Simulation summary

At the r2SCAN level, tetragonal Sr₂Ti₂Sb₂OF₂ [I4/mmm] (under biaxial strain of +1.5% in the (001) plane) shows an electronic density of states near the Fermi level (within about 0.2 eV) of 0.404 states/eV per atom, a strain-induced change in total energy of 4.262 meV/atom and an avg. in-plane stress (+ = tension) of 2.349 GPa.
At the r2SCAN level, monoclinic Au₈Al [C2/m] shows an optical reflectivity at a wavelength of 589 nm of 71.42 %, a real part of the complex refractive index at 589 nm of 0.905, an imaginary part of the refractive index at 589 nm of 3.005, a real part of the complex refractive index at 193 nm of 1.666 and an imaginary part of the refractive index at 193 nm of 1.400.
According to MS2, C15 ZrCo₂ [Fd3̄m] has a calculated band gap of 0.00 eV.
At the PBEsol level, orthorhombic BaCuPb₂ [Cmcm] (remark: without LO-TO splitting) shows a highest phonon wavenumber at q = 0 (without LO–TO splitting) of 160 cm-1.
At the LDA level, monoclinic ordered GaSe₀.₇₅S₀.₂₅ [Cm] (Cm configuration, 50% heteroatomic pairs) (remark: doubtful: it includes the strain energy of another functional's geometry) shows a ΔEf of -0.61 eV per atom.
At the r2SCAN+rVV10 level, SnGe4SSe4 [R3m] (remark: doubtful) shows a hole effective mass (harmonic mean over directions) of 0.175 mₑ.
According to HSE06, Ga4BP5 [I-4m2] has a calculated min. direct gap of 1.422 eV.
According to r2SCAN, orthorhombic ZrTiIr [Imma] has a ΔEf of -0.86 eV per atom.
At the SCAN level, cubic indium(II) selenide [Pm3̄m] (same cell size and shape as InTe) shows an electronic density of states near the Fermi level (within about 0.2 eV) of 0.640 states/eV per atom and an average band velocity magnitude at EF of 5.521 10⁵ m/s.
According to LDA, orthorhombic K₂FeSe₂ [Ibam] has a largest single-site spin moment (m_max) of 3.249 μ_B.
At the HSE06 level, hexagonal FeNi₇ [P6̄m2] shows an electronic density of states near the Fermi level (within about 0.2 eV) of 0.280 states/eV per atom, a spin polarization near the Fermi level of -34.26 % and a largest single-site spin moment (m_max) of 3.444 μ_B.
At the PBEsol level, trigonal BaSrZn₆In [P3m1] shows an atomic volume of 21.2 Å³/atom.
At the r2SCAN+D3(BJ) level, triclinic CH₃N₃O₂Se [P1̄] (+1.6% biaxial strain parallel to (010), zero out-of-plane strain) shows a hole effective mass (harmonic mean over directions) of 3.971 mₑ, a strain-induced change in total energy of 0.575 meV/atom and an avg. in-plane stress (+ = tension) of 0.473 GPa.
At the PBEsol level, tetragonal V₄CrCN₄ [I4mm] shows an electronic density of states near the Fermi level (within about 0.2 eV) of 0.642 states/eV per atom, a spin polarization near the Fermi level of -6.61 % and a largest single-site spin moment (m_max) of 1.987 μ_B.
According to optB88-vdW, Cs3RhF6 [R-3] (remark: doubtful: it includes the strain energy of another functional's geometry) has a ΔEf of -2.71 eV per atom.
At the r2SCAN level, tetragonal Li₂MnGeSe₄ [I4̄2m] shows a K0 of 39 GPa.